When iron niobium sulfide (FeNb3S6) (P6_322, #182) is calculated with DFT (r2SCAN), the states at the Fermi level per eV per atom of its element (Fe 3d) is 1.71, the states at the Fermi level per eV per atom of its element (Nb 4d) is 0.74 and the states at the Fermi level per eV per atom of its element (S 3p) is 0.12.
When ScMgCuGa (F-43m) is calculated with DFT (r2SCAN), the mean Bader charge (Sc) is 1.43 e, the mean Bader charge (Mg) is 1.56 e, the mean Bader charge (Cu) is -1.32 e and the mean Bader charge (Ga) is -1.67 e.
We ran DFT (r2SCAN) on Y5Ge3S (P6_3/mcm, #193) and found that its nearest neighbours (Y–S) is 2.72 Å and its nearest neighbours (Y–Ge) is 3.00 Å.
We ran r2SCAN+rVV10 on francium lithium europium bromide (Fr2LiEuBr6) (Fm-3m, #225) and found that its electron density of states mass is 5.4 m_e, its effective density of conduction states at 300 K is 3.2e+20 per cm³, its distance to the next conduction band of its spin is 4.20 eV, its hole mass is 2.4 m_e, its hole density of states mass is 7.1 m_e and its effective density of valence states at 300 K is 4.7e+20 per cm³.